Calculated properties

Task: estimate the rVV10 result for a neutral S-site vacancy (site 3 of 4) in trigonal Hf3ZrS8 (P-3m1, No. 164) (supercell size: 36 atoms).
Answer: mean outward shift of the defect site's first shell of neighbours 0.325 Å and largest shift of a host atom 0.346 Å

Q: What does revPBE give for V substituting for W in W (Im-3m) (1 in 32) (remark: doubtful: it includes the strain energy of another functional's geometry)?
A: The substitution energy is -0.5 eV.

Task: estimate the DFT-r2SCAN result for a (11-20)-oriented surface of trigonal InScO3 (P3m1, No. 156) (film thickness 8.4 Å).
Answer: electron affinity 3.5 eV

Task: estimate the PET-OMAD-S (machine-learned potential) result for a (1 1 0)-oriented surface of monoclinic Si (silicon) (C2/m, No. 12) (H-capped slab of thickness 13.9 Å).
Answer: surface energy relative to the bulk and H2 molecules 0.093 J/m²